Simulation summary

When the band of the O-H stretch of weakly hydrogen-bonded OH bonded to Si (the higher in wavenumber of 2 such; one mode per cell) at the reacting site before the step Hf-O-H* + HfCl4 → Hf-O-HfCl3* + HCl (earlier: HfCl4 binds at O-H and loses Cl as HCl, then H2O replaces the grafted group's Cl with OH, releasing HCl (three times)) on α-cristobalite SiO2(101) with 4.9 single silanols per nm² (1.6 nm² cell) is calculated with rev-vdW-DF2, the mean length of the stretching bonds is 0.977 Å.
We ran r2SCAN+rVV10 on rescaled rev-vdW-DF2 geometries on the Mo3Si(110) slab with one Zn atom substituted at the Mo site 4.1 Å below its Si-terminated surface (remark: the same calculation in rev-vdW-DF2 missed its lab check on pure metals) and found that its substitution energy (Zn taken from solid Zn, Mo returned to solid Mo) is 1.72 eV.